Calculated properties

r2SCAN+rVV10 predicts that ZrO₂ (Pca2₁) (epitaxially strained to the (101) plane of the polar phase at -2% biaxial strain, in its own lowest-energy orientation) has a mean q_B(Zr) of 2.69 e and a mean q_B(O) of -1.34 e.